Computed values

Formula  Symmetry  System  Theory  Remark  Substitution energy [eV]
Th3P4 (thorium phosphide)  I-43d, No. 220  Si on the P site, 1 of 16 replaced  MS2  doubtful: it includes the strain energy of another functional's geometry  2.35